compound & space group & method & result \\
\hline
Fe1 Na2 S2 & No. 72 & r²SCAN & crystal density 2.71 g/cc; energy relative to competing phases -4 meV per atom; cohesive energy 3.60 eV atom⁻¹ \\
I2 La3 N5 Zr2 & No. 139 & r²SCAN & crystal density 5.91 g/cc; energy relative to competing phases -35 meV per atom; cohesive energy 5.96 eV atom⁻¹ \\
K3Bi3O8 & Pm & r²SCAN+D3 & crystal density 6.30 g/cc; energy relative to competing phases 23 meV per atom \\
Ni2 Sn1 Zr2 & No. 136 & r²SCAN & crystal density 8.16 g/cc; energy relative to competing phases 37 meV per atom; cohesive energy 5.39 eV atom⁻¹; density of states at the Fermi level 0.54 per eV per atom \\
B2 F7 Na1 & No. 5 & r²SCAN & crystal density 2.22 g/cc; energy relative to competing phases -1 meV per atom; cohesive energy 5.07 eV atom⁻¹ \\
OsO2F & C2221 & r²SCAN & crystal density 8.85 g/cc; energy relative to competing phases 37 meV per atom; cohesive energy 5.00 eV atom⁻¹; density of states at the Fermi level 0.10 per eV per atom \\
Ba1 F4 Ni1 & No. 36 & GGA-PBE & crystal density 4.96 g/cc; energy relative to competing phases -9 meV per atom; cohesive energy 4.69 eV atom⁻¹ \\
Al1 Co1 Si1 & No. 139 & r²SCAN & crystal density 4.68 g/cc; cohesive energy 4.67 eV atom⁻¹; density of states at the Fermi level 0.48 per eV per atom \\